First-principles data

compound  case  method  remark  smallest unit-cell parameter [Å]  middle value of the three lattice constants [Å]  largest of the lattice constants a, b and c [Å]  volume per formula unit [Å³]  maximum displacement from an ideal lattice site [Å]
indium- and chlorine-doped TiO₂ anatase (1 In in place of titanium and 1 Cl in place of oxygen in 16 formula units)  lowest-energy configuration found, zero stress, space group Pm  r2SCAN+rVV10  not checked against measurements  3.767  3.863  9.639  35.06  0.80
α-PbO2-type TiO2 with 2 Sc for Ti and 1 W for Ti in 16 formula units  lowest arrangement found, stress-free, space group P1  r2SCAN+rVV10  not checked against measurements; the α-PbO2-type cell's phonons weren't tested  4.575  4.937  5.533  31.24  0.22
α-PbO2-type TiO2 with 4 Mg for Ti and 8 Sb for Ti in 12 formula units  lowest arrangement found, stress-free, space group P-1  r2SCAN+rVV10  not checked against measurements; the α-PbO2-type cell's phonons weren't tested  4.642  5.109  5.627  33.35  0.19
wurtzite MgO with 1 Zn for Mg in 16 formula units  stress-free, space group Amm2  r2SCAN+rVV10  not checked against measurements; the wurtzite cell's phonons weren't tested  3.471  3.471  4.180  21.80  0.48